When Bi2Ca2Ba [P-3m1, #164] is calculated with HSE06 + spin-orbit coupling, the Seebeck coefficient S (undoped, DOS scattering, 600 K) is 49 μV/K.

When Ba2GeTe2S2 [P2_1/m, #11] is calculated with r2SCAN + spin-orbit coupling (remark: The undoped crystal's own electrons and holes change the coefficient by 10 μV/K or more up to 10¹⁸ per cm³ at 900 K, and the second set's often at heavier doping and lower temperature too. Those values hang on the gap, and on giving electrons and holes the same relaxation time. r2SCAN usually makes a gap too narrow. HSE06 gives these bands a gap of 1.49 eV), the Seebeck coefficient S (undoped, DOS scattering, 600 K) is -16 μV/K.